Calculated properties

Formula	Case	Theory	Longitudinal acoustic velocity along c (open circuit) [km s⁻¹]
wurtzite AlN with 16.7% Y on the cation sublattice, the Y atoms occupying only every other basal plane	stress-free, Al40Y8N48 cell	DFT-PBEsol	9.09